{"formula": "Pd8Al2Ge", "sg": "C2/m", "xc": "DFT (r2SCAN)", "g(EF) [per eV per atom]": 0.40}
{"formula": "Mg2Pd3In3", "sg": "P63/mcm", "xc": "DFT (r2SCAN)", "g(EF) [per eV per atom]": 0.22}
{"formula": "Mg6PdZn5", "sg": "P2/m", "xc": "DFT (r2SCAN)", "g(EF) [per eV per atom]": 0.28}
{"formula": "GaLa3Si", "sg": "P21/m", "xc": "DFT (r2SCAN)", "g(EF) [per eV per atom]": 0.54}
{"formula": "AlMg3Pt2Y3", "sg": "P-62m", "xc": "DFT (r2SCAN)", "g(EF) [per eV per atom]": 0.74}
{"formula": "Cr4GaN2Zn", "sg": "P-6m2", "xc": "DFT (r2SCAN)", "g(EF) [per eV per atom]": 0.42}
{"formula": "AlB6Mg2", "sg": "Pbam", "xc": "DFT (r2SCAN)", "g(EF) [per eV per atom]": 0.13}
{"formula": "BiIn3Mg4", "sg": "Pmma", "xc": "DFT (r2SCAN)", "g(EF) [per eV per atom]": 0.41}
{"formula": "Cu5GaY6", "sg": "Cmmm", "xc": "DFT (r2SCAN)", "g(EF) [per eV per atom]": 0.52}
{"formula": "CIrLa2Pd", "sg": "P4/mmm", "xc": "DFT (r2SCAN)", "g(EF) [per eV per atom]": 0.39}
{"formula": "In2La3Y", "sg": "Pmc21", "xc": "DFT (r2SCAN)", "g(EF) [per eV per atom]": 0.91}
{"formula": "Ga4IrRh2Y", "sg": "R-3m", "xc": "DFT (r2SCAN)", "g(EF) [per eV per atom]": 0.29}
{"formula": "MgHf12In3", "sg": "P4/mmm", "xc": "DFT (r2SCAN)", "g(EF) [per eV per atom]": 0.85}
{"formula": "Fe3Co5", "sg": "P4/mmm", "xc": "DFT (r2SCAN)", "g(EF) [per eV per atom]": 0.76}
{"formula": "CuGa2Ir", "sg": "Cmme", "xc": "DFT (r2SCAN)", "g(EF) [per eV per atom]": 0.10}
{"formula": "RuPd12Pt3", "sg": "P4/mmm", "xc": "DFT (r2SCAN)", "g(EF) [per eV per atom]": 1.31}